Q: What does PET-MAD corrected by r2SCAN+U, by classical dynamics give for LuTaO₄ (lutetium tantalate) [I4₁/a] (element: O, temperature: 1200, vacancies: 2)?
A: The log₁₀ of the oxygen self-diffusion coefficient (or its upper limit) from molecular dynamics with a DFT-corrected interatomic potential at 1200 K with 2% of O sites vacant is -7.01 cm²/s, the log σ_ion (or upper bound) for O at T = 1200 K and 2% O-site vacancy concentration is -1.41 log₁₀ of S/cm and the Arrhenius barrier E_act for O diffusion at a vacancy fraction of 2% on O sites, by MD with a DFT-corrected force field is 0.61 eV.